Simulation summary

r²SCAN with HSE06 band edges gives V_Pr in tetragonal NaPrO2 (sodium praseodymium oxide) (I41/amd) a number of unpaired spins in the -1 charge state (4f electrons not counted) of 0.00, a number of unpaired spins in the -2 charge state (4f electrons not counted) of 1 and a number of unpaired spins in the -3 charge state (4f electrons not counted) of 0.00.

r²SCAN with HSE06 band edges predicts that V_Zn in cubic BaZn3Sn4O12 (barium zinc tin oxide) (Im-3) has a (-1/-2) double acceptor level above the valence band of 1.27 eV and a (-1/-2) double acceptor level below the conduction band of 1.68 eV.

r²SCAN predicts that the (10-11) facet of rhombohedral scandium trialuminide (R-3m) (half a layer of ScAl termination above Sc) has a Δz of surface Al (positive away from the slab center) of -0.15 Å and a Δz of surface Sc (positive away from the slab center) of -0.07 Å.

HSE06 predicts that the (100) facet of tetragonal ScMnAsO (P4/nmm) (ScMnAsO termination above ScMnAsO, from the bulk band edges) has an ionization potential (IP) of 4.13 eV.